Simulation summary

With r2SCAN+rVV10, we obtain for Al-doped wurtzite ZnO with Al on 12.5% of cation sites and charge-compensating vacancies on 6.25% of cation sites (no applied stress, one SQS realization with cell contents Zn39Al6O48) a theoretical density of 5.267 g/cm^3, an effective polar phonon frequency normal to the c axis of 408 1/cm and an effective polar phonon frequency along the c axis of 365 1/cm.
With r2SCAN+rVV10, we obtain for Hf0.5Zr0.5O2 in the tetragonal P42/nmc structure with Sc replacing 6.25% of the cations, charge-balanced by vacancies on 1.56% of the O sites (-2% biaxial strain relative to the polar phase's (111) plane, lowest-energy orientation for this phase, one Hf15Zr15Sc2O63 SQS cell) (remark: the tetragonal cell is distorted, and is tetragonal only on average) a theoretical density of 8.011 g/cm^3 and an effective polar phonon frequency of 243 1/cm.